First-principles data

With PBEsol, we obtain for ZrSi3O8 (space group C2) (strained +4.5% in shear between [010] and [100]) an average nearest-neighbor distance of 1.651 angstrom, a shortest O–X distance (X in the first shell) of 1.618 angstrom and a longest O–neighbour distance in the first coordination sphere of 1.634 angstrom.
With PBE, we obtain for Ti2GaSeS2 (space group C2) a V/N of 17 Å^3/atom.
With SCAN, we obtain for HfSnS4 (space group P-4m2) (remark: doubtful) an average DOS within approximately ±0.2 eV of the Fermi level of 0.065 states/eV per atom.
Calculations on CoPd4Al2 (space group Pnma) with PBE yield a magnetization M of 0.2 μB per atom.
With PBE, we obtain for PbHfO2S (space group P4/mmm) (at p = 10 GPa) a volume change of -7.306 %.
With LDA, we obtain for NbMoO4 (space group Cmmm) (using the NbTiO4 cell parameters) a magnetization M of 0.0 μB per atom.
Calculations on BC8 elemental tin with PBEsol (remark: doubtful: it includes the strain energy of another functional's geometry) yield an energy relative to the P63/mmc phase of 54.75 meV/atom.
With PW91, we obtain for a sheet of In2SeS a calculated smallest direct gap of 1.622 eV.
With PBEsol, we obtain for Ga2AlN3 (space group Cm) a D_calc of 5.213 g/cm³, an average nearest-neighbor distance of 1.912 angstrom, a cell length a of 5.459 angstrom, a lattice parameter b of 9.455 angstrom, a unit cell dimension c of 5.458 angstrom and a β angle of the conventional unit cell of 109.5 °.
With PET-OMAD-S (machine-learned potential), we obtain for Zr6CN3 (space group R3) (uniaxial strain ∥ [0001]: +1.5%) a strain energy Es of 3.336 meV/atom and a uniaxial tensile stress (negative in compression) of 4.695 GPa.
Calculations on BaPI (space group Cc) (under biaxial strain of +2.4% in the (100) plane, other dimensions fixed) with HSE06@PBE yield a calculated smallest direct gap of 0.944 eV.
Calculations on TaNS (space group C2/m) with SevenNet-l3i5 (machine-learned potential) (remark: doubtful: it relaxed to a cell whose proportions differ from the given one's by over 8%) yield an enthalpy of formation of -0.8 eV per atom.
Calculations on PtNi3Ge2Si2 (space group Pm) (ε = +1% along [010], all other strain components zero) with PBEsol yield an average nearest-neighbor distance of 2.334 angstrom, a shortest Ge–X distance (X in the first shell) of 2.312 angstrom and a longest Ge–neighbour distance in the first coordination sphere of 2.908 angstrom.
Calculations on Nb2AsP (space group Imm2) (+2% biaxial strain in the (100) plane, other dimensions held) with PBEsol (remark: doubtful: the k-mesh, or the interpolation on it, may be too coarse) yield an average Fermi velocity of 3.232 10⁵ m/s.
Calculations on CdZnHg2Te4 (space group P-42m) with LDA yield a V/N of 32 Å^3/atom.
With PBE+D3(BJ), we obtain for Mo2S3Te (space group Imm2) a V/N of 19 Å^3/atom.